Calculated properties

compound & symmetry & functional & high-frequency dielectric constant ε∞ (r2SCAN) \\
\hline
LiCaBi & Pnma & r2SCAN & 10.52 \\
CaLaO(BO3) & R3 & r2SCAN & 3.37 \\